Simulation summary

r2SCAN run on Ga dangling bond with three N back-bonds plus an added O atom near the interface between Al2SiO5 and GaN(0001), interface 1 (Al2SiO5 on Ga-polar GaN(0001)), 0.8 Å into the GaN (remark: one site in one model; the site was built around H, so may be tight; a lower structure may be missing; the passivant also bonds to other atoms; includes a wider rearrangement of the stack; not checked against measurements) finished: O binding energy at fixed charge state q = 0 (free-atom reference, positive = bound) = 4.39 eV, O binding energy at fixed charge state q = -1 (free-atom reference, positive = bound) = 6.68 eV, E_bind(O) (isolated-atom reference, exothermic positive, EF at midgap of GaN) = 3.91 eV, oxygen binding energy referenced to the isolated atom in the n-type limit (Fermi energy at the CBM of GaN, positive if favorable) = 6.14 eV
HISS run on near-interface Si dangling bond (three N neighbours) with an extra O, Si3N4 on polar-face Al0.25Ga0.75N, 1.0 Å into amorphous Si3N4 from interface 2 (N face, (000-1), of Al0.25Ga0.75N) (remark: one site in one model; the site was built around H, so may be tight; a lower structure may be missing; the passivant also bonds to other atoms; its rebonding leaves an atom further out short of a bond; not checked against measurements) finished: O binding energy at fixed charge state q = +1 (free-atom reference, positive = bound) = 5.48 eV, energy cost of removing the bound O as a free atom with the Fermi energy at the valence band edge Ev of Al0.25Ga0.75N = 5.48 eV, E_bind(O) (isolated-atom reference, exothermic positive, EF at midgap of Al0.25Ga0.75N) = 5.48 eV
HISS run on V_N–O complex near the SiO2/GaN(1-100) interface, depth in GaN = 0.5 Å, relative to interface 1 (remark: one site in one model; the defect moves or rebonds away from this site; includes a wider rearrangement of the stack; not checked against measurements) finished: energy cost of removing the bound O as a free atom with the Fermi energy at the valence band edge Ev of GaN = 3.14 eV, E_bind(O) (isolated-atom reference, exothermic positive, EF at midgap of GaN) = 7.20 eV
HISS run on complex of O with a Si dangling bond (three Si neighbors) in the vicinity of the Si(001)/HfO2 interface, 0.7 Å from the bottom HfO2/Si(001) interface (interface 2), on the Si side (remark: one site in one model; the site was built around H, so may be tight; a lower structure may be missing; the passivant also bonds to other atoms; not checked against measurements) finished: O binding energy at fixed charge state q = -1 (free-atom reference, positive = bound) = 7.54 eV, binding energy relative to an isolated O atom with the Fermi level at the Si valence band maximum (positive = bound) = 7.20 eV, E_bind (isolated O atom reference, EF = EV + Eg/2 of Si, > 0 if bound) = 7.54 eV, binding energy referenced to a single O atom in vacuum (n-type limit with EF at the Si CBM, positive for exothermic binding) = 7.54 eV
HSE06 run on vacancy on an N site with O incorporated, near the interface of SiO2 on Si3N4, d_int = 0.7 Å (in a-Si3N4, from interface #1) (remark: one site in one model; the defect moves or rebonds away from this site; not checked against measurements) finished: O binding energy at fixed charge state q = +1 (free-atom reference, positive = bound) = 7.78 eV, binding energy of O relative to a free O atom (positive if bound), Fermi level at the VBM of amorphous Si3N4 = 7.78 eV, energy released on binding a free O atom, with the Fermi level at mid-gap of amorphous Si3N4 = 7.78 eV